Ga₆Sb₃SeS₂ [C2/m, no. 12] by r2SCAN meta-GGA (remark: doubtful: the cell and its end members may not have kept one structure) → mixing enthalpy with respect to R-3m Ga₂SbSe and R-3m Ga₂SbS 1.375 meV per atom